Zn₂IrTa (F-43m, no. 216), nickel on the zinc site (next to 4 Ir and 4 Zn), on 1 of 16 sublattice sites | LMBJ (remark: doubtful: the moment doesn't fit the electron count, so bands are partly filled on this k-mesh) | computed HOMO-LUMO gap 0.000 eV
B₄P₂AsSb (P-4m2, no. 115), neutral missing boron atom (next to 2 As and 2 P), cell size N_atoms = 32 | HSE06 hybrid DFT | computed HOMO-LUMO gap 0.000 eV
ordered Sn₀.₃₇₅Ge₀.₆₂₅S₀.₃₇₅Te₀.₆₂₅ (Pm, no. 6), antimony on the tellurium site (site 2 of 5), 20% Sb doping | rVV10 | computed HOMO-LUMO gap 0.000 eV
In₆N₃PAs₂ (Cm, no. 8), neutral indium on the arsenic site (site 2 of 2), cell size N_atoms = 36 | GGA-PBEsol | computed HOMO-LUMO gap 0.000 eV
CaSb (P6₃/mmc, no. 194), neutral calcium on the antimony site, cell size N_atoms = 32 | WC | computed HOMO-LUMO gap 0.000 eV
Ca₃SiO (Imma, no. 74), hafnium on the calcium site (10-fold site), on 1 of 18 sublattice sites | r2SCAN meta-GGA (remark: doubtful: the moment doesn't fit the electron count, so bands are partly filled on this k-mesh) | computed HOMO-LUMO gap 0.000 eV
Ge3Si (Pmma), Pb substituting for Ge (site 3 of 3), 1 in 24 | DFT-LDA | computed HOMO-LUMO gap 0.079 eV
Ga₆P₂As₃Sb (Pmm2, no. 25), neutral interstitial phosphorus, cell size N_atoms = 24 | HSE06 hybrid DFT | computed HOMO-LUMO gap 0.000 eV
ordered Sn₀.₅Ge₀.₅S₀.₅Se₀.₅ (Pm, no. 6), neutral missing tin atom (site 3 of 4), cell size N_atoms = 32 | HSE06 hybrid DFT | computed HOMO-LUMO gap 0.000 eV
Sn₄MgTe₅ (C2/m, no. 12), neutral missing tellurium atom (site 1 of 3), cell size N_atoms = 30 | DFT-LDA | computed HOMO-LUMO gap 0.000 eV
Sr8Zn6SF27 (P-6) | M08-HX | computed HOMO-LUMO gap 5.738 eV | largest local spin magnetic moment μ_spin 0.596 μB
Sn₃TiS₄Se₄ (C2, no. 5) | AM05 | computed HOMO-LUMO gap 0.136 eV
TaLaBa₂O₆ (R-3, no. 148), cobalt on the tantalum site, on 1 of 4 sublattice sites | HSE06 hybrid DFT | computed HOMO-LUMO gap 1.756 eV | cell spin magnetic moment 2 μB | largest local spin magnetic moment μ_spin 1.929 μB
H₄CoO₂Br₂ (C2/m, no. 12) | SCAN+rVV10 | computed HOMO-LUMO gap 1.889 eV
GaIn₂P₂Sb (I-4m2, no. 119), lead on the indium site, on 1 of 10 sublattice sites | DFT-LDA | computed HOMO-LUMO gap 0.000 eV
2H-SiC (P6₃mc, no. 186), rhodium on the silicon site, on 1 of 36 sublattice sites | TPSSh | computed HOMO-LUMO gap 0.000 eV
ordered GaTe₀.₃₇₅Se₀.₆₂₅ (P3m1, no. 156) | DFT-LDA | computed HOMO-LUMO gap 0.190 eV | computed width of the largest electronic gap close to E_F 0.208 eV
Cr₅NaSe₈ (C2/m, no. 12), neutral interstitial selenium, cell size N_atoms = 28 | DFT-LDA | computed HOMO-LUMO gap 0.110 eV
InAgSSe (I2₁2₁2₁, no. 24), germanium on the indium site, on 1 of 8 sublattice sites | DFT-LDA | computed HOMO-LUMO gap 0.000 eV
ordered Si₀.₅Ge₀.₂₅Sn₀.₂₅ (P3m1, no. 156), magnesium on the tin site (next to 3 Ge and 1 Si), on 1 of 12 sublattice sites | r2SCAN+SOC | computed HOMO-LUMO gap 0.000 eV
SnPb₂Se₂Te (P-3m1, no. 164), iodine on the tellurium site, on 1 of 4 sublattice sites | r2SCAN meta-GGA | computed HOMO-LUMO gap 0.000 eV
ordered PbSe₀.₅Te₀.₅ (Pmmn, no. 59) | vdW-DF3-opt1 | computed HOMO-LUMO gap 0.060 eV
ordered NbAs₀.₅P₀.₅ (C2, no. 5), hafnium on the niobium site (site 5 of 5), on 1 of 16 sublattice sites | r2SCAN meta-GGA (remark: doubtful) | computed HOMO-LUMO gap 0.000 eV
RhNiF₆ (R-3, no. 148), neutral missing fluorine atom, cell size N_atoms = 32 | HSE06 hybrid DFT | computed HOMO-LUMO gap 0.626 eV | cell spin magnetic moment 11 μB | largest local spin magnetic moment μ_spin 1.791 μB